Simulation summary

crystal & case & functional & remark & total energy with respect to the perovskite phase [meV per formula unit] \\
\hline
CaHfO3 adopting a defect-pyrochlore lattice & fully relaxed & r²SCAN+rVV10 & not checked against measurements; the defect-pyrochlore cell is probably only metastable; the defect-pyrochlore cell is partly reconstructed; the defect-pyrochlore cell's phonons weren't tested & 1177.6 \\